crystal & symmetry & case & method & minimum principal value of the onsite force-constant tensor Φii of the phosphorus atom [eV/Å²] & intermediate principal value of the onsite force-constant tensor Φii of the phosphorus atom [eV/Å²] & largest eigenvalue of the on-site force-constant matrix of P [eV/Å²] \\
\hline
α-Ga2O3 & R-3c & P on Ga's site, charge +2 & HSE06 & 31.1 & 35.0 & 35.0 \\